crystal  symmetry  case  method  remark  result
β-Ga₂O₃  -  P_O, charge -1, on the O site with 3 Ga at 1.84 to 1.94 Å, atom: Ga with 3 O at 1.85 to 1.88 Å and 1 P at 2.19 Å, 2.2 Å from the defect  PBEsol ΔSCF on r²SCAN geometries  such values missed their lab check, which had only other elements  core-level Ga 2p binding-energy shift (relative to the same site in the perfect crystal) -0.70 eV; core-level Ga 2p binding-energy shift (relative to the mean over Ga's sites in the perfect crystal) -0.63 eV
CHNH(ads) on IrAl(110) with Al/Ir termination  -  -  r²SCAN+rVV10//rev-vdW-DF2  the same calculation in rev-vdW-DF2 missed its lab check  formation energy (against CH4(g), NH3(g) and H2(g)) 1.12 eV
clean Si(001)-2×1, with one C atom in the nearest like top site that isn't bonded to the site  -  reaction SiH3CH3(g) → SiH2CH3* + H* (dissociative adsorption) at the two atoms of one dimer (bare Si and bare Si), 2.36 nm² cell  transition-state theory on r²SCAN+rVV10  this method missed its lab check on barriers  log10 of the rate constant of crossing the barrier in s⁻¹ (from the adsorbed state, 800 °C) 11.1; log10 of the rate constant of crossing the barrier in s⁻¹ (from the adsorbed state, 1000 °C) 11.3
dissociative electron attachment to gas-phase GeBr₂ yielding GeBr⁻ + Br  -  -  PBE0-D3(BJ)//ωB97X-D3(BJ)  not checked against measurements  thermochemical threshold energy at 0 K 2.06 eV
gaseous GaMe3(NCMe)  -  name: (acetonitrile)trimethylgallium  ωB97X-D3(BJ)  -  Ga-C distance (center to ligand) 1.986 Å; Ga-N distance 2.238 Å; C-Ga-C angle 118 degrees; C-Ga-N angle 97 degrees
amorphous phase of In-Ga-Zn-O with 1:4:1 cation stoichiometry  -  Ga atom (bonded to 5 O; 3.32 Å from the defect) at interstitial H (charge -1; as a hydroxyl; nearest metals Ga at 2.4 Å, Ga at 2.4 Å, Ga at 2.4 Å, Ga at 2.5 Å and Ga at 2.8 Å)  DFT-r2SCAN  such values missed their lab check; a learned potential made the glass; it may ionize in a larger cell; metals trap two of the electrons, and in HSE06 such forms are almost never as stable as charge +1  quadrupole coupling C_Q of ⁷¹Ga 16.2 MHz; field-gradient asymmetry η 0.26
Mo  Im3̄m  free-standing (100) nanofilm (thickness 1.1 nm), 7 atomic planes, ordered array of 10.1 N adatoms per nm² on the upper surface, at 300 K, current flow in the [001] direction  RPBE on rescaled r²SCAN geometries  not checked against measurements  ballistic conductance per width (Fermi level shifted by -0.2 eV) 11.0 G₀/nm; ballistic conductance per width (Fermi level shifted by -0.1 eV) 10.7 G₀/nm; ballistic conductance per width (Fermi level shifted by +0.1 eV) 12.5 G₀/nm; ballistic conductance per width (Fermi level shifted by +0.2 eV) 12.2 G₀/nm
monoclinic HfO₂  P2₁/c  Nb_Hf, μ_tot(q = 0) = 1 μB, μ_tot(q = -1) = 2 μB  HISS  the host also self-traps holes; such values missed their lab check  vertical emission energy if radiative (hole capture at charge -1) 4.03 eV; vertical photoionization energy (hole release from charge 0) 6.05 eV
glassy InGaZnO₄  -  In atom (bonded to 5 O; 2.95 Å from the defect) at an O vacancy holding two H (charge 0; as one H on metal and a hydroxyl; the missing O was bonded to 3 In; nearest metals In at 2.0 Å, In at 2.1 Å, In at 2.3 Å, Zn at 3.0 Å and Zn at 3.2 Å)  HSE06 on r²SCAN geometries  such values missed their lab check, which had only other elements; a learned potential made the glass; it may ionize in a larger cell; includes a lasting rearrangement of the glass  quadrupole coupling C_Q of ¹¹⁵In -276 MHz
hydrogen atom transfer from adsorbed 1,3-cyclohexadiene to the Rh(111) surface to leave the adsorbed CH₂CHCHCHCHCH ring  -  chd: 1,3-cyclohexadiene  RPBE//rev-vdW-DF2  the saddle is mainly another motion than the bond's breaking  activation barrier from the adsorbed reactant 0.31 eV; energy of the transition state relative to the gas-phase reactant -0.39 eV
the gas-phase reaction POCl3 + NH3 → POCl2(NH2) + HCl  -  -  ωB97M(2)//PBE0-D3(BJ)  not checked against measurements; the barrier from the reactants' complex may be much higher  activation enthalpy at 298 K (one step, from separated reactants) 103.7 kJ/mol
wurtzite BeO  -  Wᵢ  DFT-r2SCAN  this charge state isn't settled  distance from the W atom to its nearest neighbour, O (charge +6) 1.84 Å; distance from the W atom to its nearest neighbour, O (charge +5) 1.81 Å; distance from the W atom to its nearest neighbour, O (charge +4) 1.93 Å; distance from the W atom to its nearest neighbour, O (charge +3) 1.99 Å; distance from the W atom to its nearest neighbour, O (charge +2) 2.04 Å; distance from the W atom to its nearest neighbour, O (charge +1) 2.08 Å
methyl-functionalized amorphous SiO₂ (model of SiOCH) with 2.8 Si-CH₃/nm² and 1.4 OH/nm²  -  reaction O-H* + HfCl4 → O-HfCl3* + HCl at a full inhibitor layer of bis(dimethylamino)dimethylsilane (bound by SiMe2(NMe2)2 + H* → SiC4H12N* + C2H7N; 0.7 per nm²), supercell area of 1.45 nm²  rev-vdW-DF2//r²SCAN+rVV10  not checked against measurements; one patch of a glass that a learned potential made; the slab may have a lower form  transition-state energy (relative to the separated reactants) 0.29 eV; activation barrier (from the adsorbed state) 0.71 eV; shift of the transition-state energy by the inhibitor (inhibited less uninhibited surface, each at its best site) 0.50 eV; reaction energy (from the separated reactants to the adsorbed products) 0.02 eV; reaction energy (from the separated reactants to the separated products) 0.33 eV
alpha-Ti  P63/mmc  O migration by the interstitial mechanism, path: the lowest for long-range travel  DFT-PBEsol  this method missed its lab check  migration barrier at a hydrostatic volume change of -1.5% 2.223 eV; migration barrier at a hydrostatic volume change of +1.5% 2.128 eV; migration barrier at -2% biaxial strain in the (001) plane 2.258 eV; migration barrier at -1% strain under uniaxial stress along [100] in the most favourable orientation 2.160 eV
gas-phase dissociative electron attachment e⁻ + SiHMeCl2 → SiHMeCl + Cl⁻  -  -  ωB97M-V//ωB97X-D3(BJ)  not checked against measurements  thermochemical threshold energy at 0 K 1.33 eV
gaseous SiF3(hfac)  -  name: trifluoro(hexafluoroacetylacetonato)silane  ωB97X-D3(BJ)  -  Hirshfeld charge on the Si atom 0.63 e; least positive Hirshfeld charge on one lone F on the central Si -0.19 e; most positive Hirshfeld charge on one lone F on the central Si -0.18 e; Hirshfeld charge on the hexafluoroacetylacetonato ligand -0.08 e